DFT results

Task: estimate the DFT (r2SCAN) result for orthorhombic ordered Rb₀.₅Li₀.₅LaO₂ (space group #63).
Answer: electron effective mass 1.00 electron masses